First-principles data

* low-BaO₅Si₂: r2SCAN meta-GGA peak center of the strongest Raman line 532 cm⁻¹, integrated intensity of the strongest Raman line as a percentage of the total 21, Raman efficiency dS/dΩ of the most intense line 29 ×10⁻⁹ per cm per sr, summed Raman efficiency ΣS_i (all peaks) 130 ×10⁻⁹ per cm per sr, average electronic permittivity εel 2.63
* zircon-type O₄PSc (space group I4₁/amd), electrons: r2SCAN + SOC (S²σ/τ)_max at T = 300 K 32 ×10¹⁰ W/(m K² s), (S²σ/τ)_max at T = 600 K 38 ×10¹⁰ W/(m K² s), (S²σ/τ)_max at T = 900 K 36 ×10¹⁰ W/(m K² s)
* Be2GeSiN4 (space group I-4): r2SCAN meta-GGA maximum phonon frequency 1022 cm⁻¹, frequency of the highest longitudinal optical (LO) mode at the Γ point 1022 cm⁻¹, DOS-weighted average phonon frequency ωav 589 cm⁻¹, Debye temperature from the mean phonon frequency 1131 K, largest gap in the vibrational density of states (VDOS) 36 cm⁻¹, zero-point energy 109.6 meV per atom
* rhombohedral gadolinium iridium oxide Gd₆IrO₁₂ (space group R-3), at 600 K: r2SCAN meta-GGA phonon frequency at 50% of cumulative κ_lat (grain size 100 nm) 56 cm⁻¹, phonon frequency at 90% of cumulative κ_lat (grain size 100 nm) 207 cm⁻¹
* Th3P4-type As₄Th₃, at 300 K: r2SCAN+rVV10 3rd-order/2nd-order force ratio in percent for thermal displacements with classical statistics 14, percentage of the inverse lifetime of heat-carrying phonons due to four-phonon collisions 4, percentage contribution of tunneling to thermal conductivity 4
* orthorhombic barium manganese sulfide Ba₂MnS₃ (space group Pnma): r2SCAN+rVV10 (remark: without LO-TO splitting) highest phonon wavenumber at q = 0 (without LO–TO splitting) 321 cm⁻¹
* orthorhombic barium yttrium scandium oxide Ba₂YScO₅ (space group Cmc2₁): r2SCAN meta-GGA (remark: signs depend on the cell's orientation) piezoelectric stress coefficient e15 0.27 C m⁻², piezoelectric stress coefficient e24 0.15 C m⁻², piezoelectric stress coefficient e31 0.35 C m⁻², piezoelectric stress coefficient e32 0.20 C m⁻², piezoelectric stress coefficient e33 0.95 C m⁻²
* orthorhombic neodymium gallium oxide NdGaO₃ (space group Pnma): r2SCAN meta-GGA average self-force constant of Nd 215 N/m, average self-force constant of Ga 275 N/m, average self-force constant of O 185 N/m
* hexagonal Ge₃NbO₉Rb (space group P-6c2): r2SCAN meta-GGA C11 114 GPa, C12 25.6 GPa, C13 52.5 GPa, C33 163 GPa, C44 31.1 GPa
* cubic barium bismuth indium oxide Ba₄Bi₃InO₁₂ (space group Im-3m): r2SCAN meta-GGA (remark: has imaginary modes) largest imaginary phonon frequency -99 cm⁻¹
* SrMg3SnN4 (space group Cm): r2SCAN meta-GGA C11 163 GPa, C12 58.2 GPa, C13 94.1 GPa, C22 218 GPa, C23 59.0 GPa, C33 158 GPa
* tetragonal PS₄Sm (space group I4₁/acd): r2SCAN meta-GGA (remark: without LO-TO splitting) highest phonon wavenumber at q = 0 (without LO–TO splitting) 596 cm⁻¹
* GaAl3Sb4 (space group P-43m), at 300 K: r2SCAN+rVV10 phonon thermal conductivity 41 W m-1 K-1, κL (isotopically pure) 42 W m-1 K-1, lattice thermal conductivity at a grain size of 100 nm 10 W m-1 K-1, lattice contribution to the thermal diffusivity 32 mm²/s, isochoric heat capacity per unit volume 1.31 MJ/(m³ K), Cv-weighted anharmonic phonon linewidth as % of frequency 0.33
* monoclinic As₃Be₂Ge₂P (space group C2): r2SCAN meta-GGA static dielectric constant κ 11.8
* rhombohedral titanium vanadium oxide TiVO₃ (space group R-3), at 600 K: r2SCAN+U median mean free path of heat-carrying phonons 24 nm, median vg of heat-carrying phonons 4.1 km/s, median τ of heat-carrying phonons 4.7 ps
* cubic PbTiO3 (space group Pm-3m), holes: HSE06 + SOC thermopower S with 1e+18 carriers/cm³ at 900 K 644 μV K⁻¹, thermopower S with 1e+19 carriers/cm³ at 900 K 447 μV K⁻¹, thermopower S with 1e+20 carriers/cm³ at 900 K 254 μV K⁻¹, thermopower S with 1e+21 carriers/cm³ at 900 K 99 μV K⁻¹